Computed values

r²SCAN with independent particles and G0W0's gap, at 1550 nm predicts that MgNb₂O₄ (space group Pnnm) (gap: G0W0, wavelength: 1550, thickness: 500) has a sub-direct-gap refractive index n(1550 nm) of 2.81 and an optical birefringence at λ = 1550 nm (provided ħω is below the direct bandgap) of 1.006.
r²SCAN with independent particles and r²SCANh's gap, at 1550 nm predicts that ScNb₃O₆ (space group P6₃22) (gap: own, wavelength: 1550, thickness: 500) has a sub-direct-gap refractive index n(1550 nm) of 2.97 and an optical birefringence at λ = 1550 nm (provided ħω is below the direct bandgap) of 0.899.
r²SCAN with independent particles and r²SCANh's gap, at 1550 nm gives In2Al3As5 (space group Imm2) (gap: own, wavelength: 1550, thickness: 500) a sub-direct-gap refractive index n(1550 nm) of 3.01 and an optical birefringence at λ = 1550 nm (provided ħω is below the direct bandgap) of 0.020.